Simulation summary

Formula & Space group & System & Theory & Remark & Result & experiment \\
\hline
In3Ga2Sb5 & #119 & (100)-oriented surface, 4.5 Å thick & hybrid DFT (HSE06) & - & theoretical band-gap energy 1.32 eV & - \\
Ga5AlP2As4 & #8 & - & DFT (r2SCAN) & - & conduction-band effective mass 0.11 m₀ & - \\
Zr2CoGe & #11 & (010)-oriented surface, 11.2 Å thick & HISS & - & work function 3.73 eV & - \\
Y7Sc7Te2Se12 & #146 & large pair separation & optB88-vdW & - & D(E) averaged from about 0.4 eV below to about 0.4 eV above EF 0.600 states/eV per atom & - \\
TiRh4Al5 & #123 & - & DFT-PBEsol & - & formation energy per atom -0.95 eV/atom & - \\
HfRu2Si2 & #139 & Ge dopant on a Si site, site fraction 1/10 & rev-vdW-DF2 & doubtful: it includes the strain energy of another functional's geometry & substitutional energy 0.99 eV & - \\
YPdAs & #62 & (100)-oriented surface, 6.9 Å thick & DFT (r2SCAN) & - & theoretical band-gap energy 0.00 eV & - \\
Na2ZnPH & #11 & - & HISS & - & theoretical direct band gap 2.819 eV & - \\
Zr2CoNi & P21/m & (010) surface, 8.0 Å film & DFT-PBEsol & - & work function 4.06 eV & - \\
FrSeO2F & #11 & (010)-oriented surface, 16.5 Å thick & DFT (r2SCAN) & doubtful: the cell isn't fully relaxed & CBM depth below vacuum 2.89 eV & - \\
TmNi4Au & #216 & Li dopant on an Au site, site fraction 1/4 & PET-OMat-S (machine-learned potential) & - & substitutional energy 0.34 eV & - \\
thortveitite-type In2Ge2O7 & #12 & Ag dopant on an In site, site fraction 1/6 & DFT (r2SCAN) & - & substitutional energy 5.84 eV & - \\
Nb3WSi2C6 & P3m1 & Ga substituting for Si (site 1 of 2), 1 in 6 & hybrid DFT (HSE06) & - & substitutional energy 0.46 eV & - \\
Ta5Mo3 & #123 & - & DFT-PBEsol & - & single-crystal elastic constant C33 360.9 GPa; single-crystal elastic constant C44 43.94 GPa; Poisson's ratio νH in the Hill approximation 0.372; isotropic aggregate VP 4.651 km s⁻¹; polycrystalline transverse sound velocity 2.098 km s⁻¹; θD^el 276.1 K & - \\
BaPt4In & #216 & neutral interstitial He atom, supercell size: 24 atoms, reference: pure elements & DFT (r2SCAN) & doubtful & formation enthalpy 2.31 eV & - \\
PtS & #84 & Zr dopant on a Pt site (site 1 of 3), site fraction 1/16 & hybrid DFT (HSE06) & - & theoretical largest Eg near the Fermi energy 0.879 eV; theoretical electronic gap between occupied and empty levels 0.000 eV & undoped PtS (tetragonal, B17, P42/mmc): optical gap 0.8 eV (polycrystal) \\